DFT results

Experimentally, unstrained Sr2Nb2O7 ((110) layered perovskite, Cmc21) has a band gap of 4.1 eV.
Task: estimate the SCAN result for Sr2Nb2O7 (space group Cmc21) (-2% uniaxial strain along [100]).
Answer: calculated energy gap 3.3 eV

Experiment gives Y2BiO2 (I4/mmm) a band gap of 0 eV (a metal, no gap).
Q: What does LDA give for tetragonal Y₂BiO₂ (yttrium bismuth oxide) (space group I4/mmm, No. 139)?
A: The calculated energy gap is 0.0 eV.

Q: What does r2SCANh give for orthorhombic Zr₂N₂Te (space group Immm, No. 71) (+1% biaxial strain parallel to (001))?
A: The calculated energy gap is 1.1 eV.

Q: What does GW (G₀W₀@r2SCAN) give for orthorhombic C₆H₉FO₄ (space group P2₁2₁2₁, No. 19) (at 4 GPa)?
A: The calculated energy gap is 7.7 eV.

Q: What does SOGGA give for rhombohedral ordered Si₂.₅Ge₁.₅C (space group R3m, No. 160)?
A: The calculated energy gap is 0.0 eV.

Q: What does LDA give for trigonal ordered Ga₁.₅Al₀.₅NAs (space group P3m1, No. 156) (cell parameters taken from In₃AlN₂As₂)?
A: The calculated energy gap is 0.0 eV.

Task: estimate the BLYP result for cubic titanium nickel stannide (space group F4̄3m, No. 216) (cell parameters taken from ZrNiSn).
Answer: calculated energy gap 0.4 eV

Q: What does RS-DDH give for cubic RbSrRhF₆ (rubidium strontium rhodium fluoride) (space group F4̄3m, No. 216)?
A: The calculated energy gap is 7.0 eV.

As measured, BaCuSeF (P4/nmm) has a band gap of 3.0 eV (298 K, bulk, undoped).
Task: estimate the PBE0 result for tetragonal BaCuSeF (space group P4/nmm, No. 129) (cell parameters taken from BaCuTeF).
Answer: calculated energy gap 3.1 eV

Q: What does HSE06 give for tetragonal NiPd₂Fe intermetallic (space group P4/mmm, No. 123) (+1% biaxial strain parallel to (001))?
A: The calculated energy gap is 0.0 eV.

Task: estimate the PBEsol result for tetragonal BaCrS₂ (barium chromium sulfide) (space group P4/nmm, No. 129).
Answer: calculated energy gap 0.0 eV

Task: estimate the rVV10 result for triclinic C₆H₁₂N₂O₄ (space group P1̄, No. 2).
Answer: calculated energy gap 2.9 eV

Task: estimate the r²SCAN result for Ta2Mn4GeSi (space group P4/mmm) (on the lattice of V2Mn4GeSi).
Answer: calculated energy gap 0.0 eV

Q: What does DD-PBE0 give for cubic Mg₆PbO₈ (magnesium lead oxide) (space group Fm3̄m, No. 225)?
A: The calculated energy gap is 4.8 eV.

Experiment gives unstrained GaS (P63/mmc) a band gap of 2.5 eV.
Q: What does r2SCAN0 give for 2H-gallium monosulfide (+1.5% strain along the [112̄0] axis, no transverse cell relaxation)?
A: The calculated energy gap is 3.3 eV.

Task: estimate the PBEsol result for trigonal Mn₄TaNbO₉ (manganese tantalum niobium oxide) (space group P3c1, No. 158).
Answer: calculated energy gap 0.7 eV

Task: estimate the r2SCAN+D3(BJ)-ATM result for rhombohedral LuSF (space group R3̄m, No. 166) ([0001]–[112̄0] shear strain: +2.25%).
Answer: calculated energy gap 2.7 eV

In the lab, MoSe2 (P63/mmc) at ambient pressure shows a band gap of 1.09 eV (indirect).
Q: What does HSE06 give for monoclinic molybdenum(IV) selenide (space group C2/m, No. 12) (at 2 GPa)?
A: The calculated energy gap is 0.0 eV.

Task: estimate the DD-RSH-CAM+SOC result for monoclinic C₄O₂Se₄ (space group P2₁/c, No. 14).
Answer: calculated energy gap 4.6 eV

Q: What does B1WC give for monoclinic CrMn₂I₆ (chromium manganese iodide) (space group C2/m, No. 12)?
A: The calculated energy gap is 1.6 eV.

Q: What does SCAN give for trigonal Ti₃TaTl₂C₂ (titanium tantalum thallium carbide) (space group P3m1, No. 156)?
A: The calculated energy gap is 0.0 eV.

As measured, CdSnAs2 (I-42d) has a band gap of 0.26 eV (chalcopyrite, 298 K).
Q: What does sX-LDA give for chalcopyrite cadmium tin diarsenide?
A: The calculated energy gap is 0.2 eV.

Task: estimate the HSE06 result for cubic perovskite SrNbO₃ (space group Pm3̄m, No. 221) (at 5 GPa).
Answer: calculated energy gap 0.0 eV

Q: What does HSE06 give for orthorhombic ordered Mg₀.₂Hg₀.₄Zn₀.₄Te (space group F222, No. 22)?
A: The calculated energy gap is 1.1 eV.